Within r2SCAN, a disordered solid solution of Ti2.3Sc0.7InN in Pm-3m is found to have an average Sc–N nearest-neighbor distance of 2.19 Å and an average Ti–N nearest-neighbor distance of 2.11 Å. Within r2SCAN, a disordered solid solution of BiAs0.75V0.25O4 in I41/a is found to have an average V–O nearest-neighbor distance of 1.72 Å and an average As–O nearest-neighbor distance of 1.70 Å. A disordered solid solution of Rh0.5Fe1.5MnAl in I4mm was studied in r2SCAN, where its average Fe–Fe nearest-neighbor distance equals 2.74 Å, its average Fe–Rh nearest-neighbor distance equals 2.92 Å, its average Fe–Mn nearest-neighbor distance equals 2.59 Å, its average Fe–Al nearest-neighbor distance equals 2.60 Å, its average Rh–Rh nearest-neighbor distance equals 2.96 Å and its average Rh–Mn nearest-neighbor distance equals 2.60 Å. A random alloy of ZrSe2.25S0.75 in P21/m was studied in r2SCAN+rVV10, where its average Zr–Se nearest-neighbor distance equals 2.79 Å, its average Zr–S nearest-neighbor distance equals 2.72 Å, its average Se–Se nearest-neighbor distance equals 2.35 Å, its average Se–S nearest-neighbor distance equals 2.22 Å and its average S–S nearest-neighbor distance equals 2.08 Å. A random alloy of Cu2HgSnTe2S2 in I-42m was studied in r2SCAN+rVV10, where its average Cu–Te nearest-neighbor distance equals 2.58 Å, its average Cu–S nearest-neighbor distance equals 2.30 Å, its average Hg–Te nearest-neighbor distance equals 2.80 Å, its average Hg–S nearest-neighbor distance equals 2.61 Å, its average Sn–Te nearest-neighbor distance equals 2.76 Å and its average Sn–S nearest-neighbor distance equals 2.48 Å. A disordered solid solution of CdSe0.886Te0.114 in F-43m was studied in r2SCAN+rVV10, where its average Cd–Te nearest-neighbor distance equals 2.79 Å and its average Cd–Se nearest-neighbor distance equals 2.65 Å. A disordered solid solution of Ir0.75Mo0.25O2 in P42/mnm was studied in r2SCAN+U, where its average Mo–O nearest-neighbor distance equals 2.01 Å and its average Ir–O nearest-neighbor distance equals 1.99 Å. A disordered solid solution of CaNi2.5Zn2.5 in P6/mmm was studied in r2SCAN, where its average Zn–Zn nearest-neighbor distance equals 2.58 Å, its average Zn–Ni nearest-neighbor distance equals 2.49 Å and its average Ni–Ni nearest-neighbor distance equals 2.46 Å. A disordered solid solution of Mo0.75Ta0.25 in Im-3m was studied in r2SCAN, where its average Ta–Ta nearest-neighbor distance equals 2.82 Å, its average Ta–Mo nearest-neighbor distance equals 2.77 Å and its average Mo–Mo nearest-neighbor distance equals 2.75 Å. Within r2SCAN+rVV10, a disordered solid solution of ZrTeSe in P-3m1 is found to have an average Zr–Te nearest-neighbor distance of 2.90 Å and an average Zr–Se nearest-neighbor distance of 2.69 Å. Within r2SCAN, a random alloy of Zr0.875Nb0.125O2 in P21/c is found to have an average Zr–O nearest-neighbor distance of 2.16 Å and an average Nb–O nearest-neighbor distance of 2.13 Å. A disordered solid solution of Lu2TiSnO7 in Fd-3m was studied in r2SCAN, where its average Ti–O nearest-neighbor distance equals 1.95 Å and its average Sn–O nearest-neighbor distance equals 2.04 Å. A disordered solid solution of PdBi0.25Te0.75 in P63/mmc was studied in r2SCAN, where its average Pd–Te nearest-neighbor distance equals 2.81 Å and its average Pd–Bi nearest-neighbor distance equals 2.86 Å. A disordered solid solution of Gd0.5Y1.5O3 in Ia-3 was studied in r2SCAN, where its average Y–O nearest-neighbor distance equals 2.29 Å and its average Gd–O nearest-neighbor distance equals 2.32 Å. A disordered solid solution of Hf0.75Zr0.25Ge2 in Cmcm was studied in r2SCAN, where its average Zr–Ge nearest-neighbor distance equals 2.89 Å and its average Hf–Ge nearest-neighbor distance equals 2.88 Å. Within r2SCAN, a disordered solid solution of Au0.25Nb0.75 in Im-3m is found to have an average Nb–Nb nearest-neighbor distance of 2.84 Å, an average Nb–Au nearest-neighbor distance of 2.87 Å and an average Au–Au nearest-neighbor distance of 2.90 Å.